A vacancy of Y in cubic Y2O3 (Ia-3) (charge +1, spin 1, on the Y site with 6 O at a mean 2.28 Å, about C1 symmetry, nucleus: Y with 6 O at 2.21 to 2.33 Å, 2.28 Å from the atom with the most spin) was studied in HSE (remark: the state is in doubt; the isotropic part lacks core polarization), where its isotropic HFCC of ⁸⁹Y equals 3.30 MHz and its axial component b of the ⁸⁹Y hyperfine tensor (where A∥ = a + 2b) equals 0.13 MHz.